First-principles data

1. LaYSc2O6 (R32): SevenNet-l3i5+D3(BJ) (machine-learned potential) (remark: without LO-TO splitting) top optical phonon 682 cm⁻¹